Task: estimate the r2SCAN+rVV10 result for NaCaIBr₂ (P1̄).
Answer: mean atomic volume 33 Å^3/atom

Q: What does G0W0@r2SCAN give for ScCl₃ (P6₃/mcm) (start: r²SCAN)?
A: The min. E_g^dir (G0W0, r2SCAN start) is 5.90 eV and the energy difference between the lowest direct and fundamental quasiparticle gaps (G₀W₀, r²SCAN starting point) is 0.00 eV.

Task: estimate the r2SCAN with independent particles and HSE06's gap, at 589 nm result for NaCa₄Ta₃S₁₂ (I4̄2d).
Answer: optical birefringence at λ = 589 nm (provided ħω is below the direct bandgap) 0.074 and sub-direct-gap refractive index n(589 nm) 2.37

Task: estimate the r2SCAN meta-GGA result for BeGeO₃ (Cc).
Answer: mean atomic volume 11 Å^3/atom

Task: estimate the r2SCAN+D4 result for GeAsS (C2/m).
Answer: calculated density 4.10 g/cc and E_hull (compound itself excluded from the hull) 59 meV/atom

Q: What does r2SCAN meta-GGA give for Cs₃GaWO₆ (P2)?
A: The ε_inf is 2.80, the lowest optical phonon frequency at Γ is 18 cm-1 and the max. Gamma-point phonon frequency (incl. LO/TO splitting) is 940 cm-1.

Task: estimate the r2SCAN+rVV10 result for Ag5VS4Cl2 (Amm2).
Answer: ΔH_f -0.5 eV per atom

Task: estimate the r2SCAN meta-GGA result for Re3B (Cmcm).
Answer: magnetic moment per atom 0.0 Bohr magnetons per atom

Q: What does r2SCAN meta-GGA give for AuInO₂ (P6₃/mmc)?
A: The mean atomic volume is 15 Å^3/atom.

Task: estimate the r2SCAN+rVV10 result for K₂CuGaP₂ (Pmmn).
Answer: calculated density 3.26 g/cc, E_hull (compound itself excluded from the hull) -1 meV/atom and energy of cohesion 3.19 eV per atom

Task: estimate the linear response in PBEsol result for HfTiN₂ (R3̄m).
Answer: electron-phonon mass enhancement parameter λ 0.69

Q: What does r2SCAN with independent particles and HSE06's gap, at 589 nm give for K₂Cd(SeO₃)₂ (R3̄m)?
A: The optical birefringence at λ = 589 nm (provided ħω is below the direct bandgap) is 0.155 and the sub-direct-gap refractive index n(589 nm) is 1.80.